Computed values

Compound, Space group, System, Theory, Remark, Result
RuO4, C2/c, -, r2SCAN+D3(BJ), doubtful, directionally averaged hole effective mass (harmonic mean) 4.442 m₀
PbBF5, Pmn21, -, HSE06 hybrid DFT, -, calculated min. direct gap 7.169 eV; optical transition energy (median) 11.20 eV
hexagonal K3Bi, P63/mmc, at 1 GPa, DFT (PBEsol), -, lowest Γ-point phonon frequency excluding acoustic modes (imaginary reported as negative) 28.76 cm-1
V6NO, R-3, using the Ti6NO cell parameters, r2SCAN meta-GGA, -, "near-Fermi-level density of states (DOS, window half-width ≈ 0.2 eV) 1.116 states/eV per atom"
CClF3, Cmc21, -, MACE-MPA-0+D3(BJ) (machine-learned potential), doubtful: it relaxed to a cell whose proportions differ from the given one's by over 8%, mean atomic volume 16.7 Å^3/atom
C18H12Br4, P-1, at 2 GPa, HSE06+D3(BJ), -, calculated min. direct gap 1.842 eV
YF3, Pmmn, -, mTASK, -, me* 2.75 m₀
CuZnInO3, P3m1, -, rev-vdW-DF2, -, "near-Fermi-level density of states (DOS, window half-width ≈ 0.2 eV) 0.805 states/eV per atom"